DFT results

Formula, Symmetry, Case, Functional, Remark, Result
TlHgCl3, "Pnma, No. 62", -, PET-MAD-S 1.6 (machine-learned potential), -, V/N 28.3 Å3/atom
V2HfMoO8, "Cmm2, No. 35", "(010) slab, 10.0 Å slab", r2SCAN, doubtful: it includes the strain energy of another functional's geometry, γ_surf 0.67 J/m2
MgBeZnTe3, P3m1, "(11-20) surface, 6.4 Å film", HSE06, -, γ_surf 0.29 J/m2
Pt5AlSi, "P4/mmm, No. 123", "Ga dopant on an Al site, 1/4 substitution", r2SCAN, -, lattice parameter a 3.910 Å; lattice parameter c 6.910 Å; average distance from the dopant site to its 12 nearest neighbors 2.787 Å; per-atom volume change ΔV/V_0 0.204 %
SrCaAg3, "Cmcm, No. 63", "Na dopant on a Ca site, 1/6 substitution", PBEsol, -, density of electronic states g(E) within roughly 0.4 eV on either side of the Fermi level 0.443 states/eV per atom
CuSnSbSe3, P21/m, "(010) surface, 6.0 Å film", PBEsol, -, computed electronic band gap 0.69 eV
MgSc2Mn, "P4/mmm, No. 123", -, HSE06, doubtful: it includes the strain energy of another functional's geometry, formation energy per atom 0.15 eV per atom
LaZr2Ga2, "I4/mmm, No. 139", -, MACE-MPA-0 (machine-learned potential), -, V/N 24.0 Å3/atom
RhNiSi2, "P4mm, No. 99", -, SOGGA, -, density of electronic states g(E) within roughly 0.4 eV on either side of the Fermi level 0.393 states/eV per atom
LiCa2NSe, "P4/mmm, No. 123", "O dopant on a N site, 1/8 substitution", PBEsol, -, ΔE_sub -3.21 eV
ordered In0.375Ga0.125Al0.5P, "P3m1, No. 156", "Ge dopant on an Al site (site 2 of 4), 1/12 substitution", HSE06, -, computed HOMO-LUMO gap 0.000 eV; largest local magnetic moment (spin contribution) 0.125 μB
Ag2Al, P4/nmm, -, AM05, doubtful, density of electronic states g(E) within roughly 0.2 eV on either side of the Fermi level 0.299 states/eV per atom